## Pca2_1 HfO2 (100) slab in vacuum (6 cation layers), Gd-doped in the second cation plane, 2 Hf replaced and 1 O removed per 1×2 cell of 51 Å², no adsorbates, polar axis c
r²SCAN+rVV10 results
remark: this method missed its lab check; the doped film is only metastable with the dopants in the middle
segregation energy E_seg relative to the centre of the film (negative if favourable): -0.221 eV per Gd

## a free-standing (100) film of 6 cation layers cut from polar orthorhombic (Pca21) Hf0.5Zr0.5O2, polar axis c, Hf and Zr in alternate planes, 1×2 cell, bare, doped with 2 Gd for Hf and 1 O vacancy per 51 Å² cell, dopants in the outermost cation layer at the face with the lower vacuum level before doping
LDA on r²SCAN+rVV10 geometries results
remark: the same calculation in r2SCAN+rVV10 missed its lab check; the doped film is only metastable; the doped film is only metastable with the dopants in the middle
segregation energy E_seg relative to the centre of the film (negative if favourable): -0.610 eV per Gd

## a free-standing (101) film of 6 cation layers cut from tetragonal (P42/nmc) ZrO2, indexed on a 3.6 × 3.6 × 5.2 Å cell, bare, doped with 2 Gd for Zr and 1 O vacancy per 45 Å² cell, dopants in the outermost cation layer
r²SCAN on r²SCAN+rVV10 geometries results
remark: the same calculation in r2SCAN+rVV10 missed its lab check; the doped film is only metastable with the dopants in the middle
segregation energy E_seg relative to the centre of the film (negative if favourable): -0.565 eV per Gd